DFT results

Task: estimate the r2SCAN+rVV10 result for rhombohedral Na2RuCl6 (R-3) (remark: without LO-TO splitting).
Answer: highest-frequency Γ mode without LO–TO splitting 330 cm-1

Q: What does r²SCAN give for monoclinic CaPtAs2O8 (C2/m) ((001)-plane biaxial strain: +2%)?
A: The strain perpendicular to the (001) plane is -1.943 %.

Q: What does AM05 give for cubic CsRbV2N4 (F-43m)?
A: The average volume per atom is 17.8 Å^3/atom.

Task: estimate the RS-DDH result for monoclinic MgCd2ZnTe4 (Cm).
Answer: calculated bandgap 2.01 eV